Calculated properties

rhombohedral LiZrCuAu3 [#160] / DFT-PBEsol / calculated Eg 0.00 eV
hexagonal TaVB4(11-20) slab [#191], 7.6 Å thick / DFT-HSE06 / calculated Eg 0.00 eV
tetragonal MoCr4(100) slab [#87], 6.5 Å thick / MS0 / calculated Eg 0.00 eV
PbBi2O6 [P-31m] / DFT-r2SCAN / calculated Eg 0.70 eV [experiment: optical gap 1.92 eV (PbSb2O6 type, diffuse reflectance)]
LaTi2Ga4 [I4/mmm], (100) surface, 3.4 Å film / r²SCAN+SOC / calculated Eg 0.00 eV
tetragonal Rb2TeBr4I2(101) slab [#87], 12.7 Å thick / DFT-r2SCAN / calculated Eg 2.11 eV
monoclinic SrAgTaS4 [#11] / r²SCAN+D3(BJ)-ATM+SOC / calculated Eg 2.26 eV
orthorhombic iridium tetrafluoride (IrF4) [#43] / DFT-HSE06 (remark: doubtful) / calculated Eg 1.66 eV
monoclinic Os2SiGe [#4] / HSEsol / calculated Eg 0.98 eV
RbLi2YCl6 [R-3], (11-20) surface, 6.5 Å film / HISS / calculated Eg 6.80 eV
TaSnSe2 [P63/mmc] / DFT-PBEsol / calculated Eg 0.00 eV
α-diniobium carbide(010) slab [#62], 4.6 Å thick / DFT-HSE06 / calculated Eg 0.00 eV [experiment: bulk NbC0.5 (alloy, orthorhombic): band gap 0 eV (a metal, no gap)]
CaIr2B2 [Fddd], (010) surface, 9.2 Å film / r²SCAN+SOC / calculated Eg 0.00 eV
Mo2VSe6 [Cm] / rVV10 / calculated Eg 0.00 eV
CsRb4I5 [R-3m], (11-20) surface, 7.8 Å film / SG4 / calculated Eg 3.31 eV
orthorhombic Pd2P [#36] / DFT-HSE06 / calculated Eg 0.00 eV
monoclinic LaBiO4(001) slab [#15], 6.2 Å thick / DFT (LDA) / calculated Eg 0.97 eV
monoclinic Ga2V2O7(110) slab [#12], 14.6 Å thick / DFT-r2SCAN (remark: doubtful: the gap is so narrow that the bands may be crossed or inverted) / calculated Eg 0.09 eV
rhombohedral ScRu2CoGa4(11-20) slab [#166], 6.4 Å thick / DFT-PBEsol / calculated Eg 0.00 eV
monoclinic LaAuS2(010) slab [#12], 4.6 Å thick / PBEsol+D3(BJ) / calculated Eg 2.26 eV
Pd8Au [I4/mmm], (100) surface, 12.4 Å film / HSEsol / calculated Eg 0.00 eV
tetragonal Hf4AlP(101) slab [#124], 4.1 Å thick / DFT-PBEsol / calculated Eg 0.00 eV
tetragonal Pt2Sn(100) slab [#139], 5.9 Å thick / DFT-HSE06 / calculated Eg 0.00 eV
orthorhombic CuNiSbS3 [#19] / HISS / calculated Eg 2.17 eV
hexagonal MgPd3Au3(10-11) slab [#176], 7.6 Å thick / DFT-r2SCAN / calculated Eg 0.00 eV
monoclinic Zr2Ti2C3(001) slab [#12], 5.3 Å thick / DFT-HSE06 / calculated Eg 0.00 eV
rhombohedral HfZrTi2N4(11-20) slab [#166], 7.8 Å thick / BLYP / calculated Eg 0.00 eV
trigonal Pd2Ga2Al(11-20) slab [#164], 8.4 Å thick / DFT-PBEsol / calculated Eg 0.00 eV
α-cristobalite silica(001) slab, 7.0 Å thick / DFT-r2SCAN / calculated Eg 4.24 eV [experiment: bulk SiO2 (quartz, P3121): band gap 9.0 eV (approximate)]
rhombohedral Co4Cu3(11-20) slab [#166], 6.2 Å thick / DFT-r2SCAN / calculated Eg 0.00 eV
CoPt [P-3m1], (10-10) surface, 9.2 Å film / DFT-HSE06 / calculated Eg 0.00 eV [experiment: bulk CoPt (P4/mmm): band gap 0 eV (metallic, no gap)]
cubic CdHg3Se4 [#215] / r²SCAN+D4 / calculated Eg 0.00 eV